Calculated properties

HfO$_{8}$Sn$_{3}$ (#47), under 6 GPa pressure / DFT-PBE (remark: doubtful) / m$_{h}$* (harmonic average over directions) 1.776 m0
BrMoP (#187), under 6 GPa pressure / PBE+D3(BJ) / volume 16.7 Å^3/atom
BaO$_{6}$SrTiZr (#47), under 2 GPa pressure / PET-OMat-S (machine-learned potential) / volume 13.6 Å^3/atom
Mn$_{6}$O$_{13}$Sr$_{2}$ (#12) / PBE+U / volume 12.2 Å^3/atom
CoCuNi (#44), (100)-plane biaxial strain: -1.5% / DFT-PBEsol / electronic DOS in a window of about ±0.2 eV centered on the Fermi energy 1.192 states/eV per atom / mean Fermi velocity ⟨v$_{F}$⟩ 2.318 10⁵ m/s / spin polarization near the Fermi level -73.20 % / maximum spin magnetic moment on a single atom 1.609 Bohr magnetons / total energy per atom referenced to zero strain 6.141 meV per atom / ⟨σ$_{∥}$⟩ (tension positive) -6.000 GPa
Cu$_{2}$OSe (#115) / MACE-MPA-0 (machine-learned potential) / elastic tensor component C$_{44}$ 3.44 GPa
AgCs$_{2}$I$_{6}$Sb (#123), under 4 GPa pressure / PET-OMat-S (machine-learned potential) / volume 38.6 Å^3/atom
ordered Ba0.5Ca0.5TiO3 (P4/mmm), +5.4% shear strain between [110] and [001] / r2SCAN+D3(BJ)-ATM / electron effective mass 0.61 m0
AgAsClNi (#160), (0001)-plane biaxial strain: -0.8% / DFT-PBEsol / volume 17.5 Å^3/atom
HgSSeZn (#160) / r2SCAN+D3(BJ)-ATM (remark: doubtful: it includes the strain energy of another functional's geometry) / E$_{f}$ -0.55 eV atom⁻¹
C$_{2}$SbV, freestanding sheet, in-plane strain: +1.2%, biaxial / WC / computed direct band gap 1.321 eV
InN$_{3}$ScY (#8) / DFT-r2SCAN / computed band gap 1.42 eV
CMo (#156), (0001)-plane biaxial strain: -1.5% / DFT (LDA) / strain component in the direction normal to (0001) 1.610 %
GaSiV$_{6}$ (#200) / vdW-DF-cx / computed band gap 0.00 eV
Cr$_{2}$FeLi$_{3}$O$_{6}$ (#12) / PBE+U / computed E$_{CBM}$ − E$_{VBM}$ over the mesh k-points only (may exceed the true E$_{g}$, taken as 0 if below 0.1 eV) 2.19 eV
C$_{2}$Hf$_{3}$N$_{2}$V (#156), same cell size and shape as Nb$_{3}$VC$_{2}$N$_{2}$ / DFT-r2SCAN / electronic DOS in a window of about ±0.2 eV centered on the Fermi energy 0.639 states/eV per atom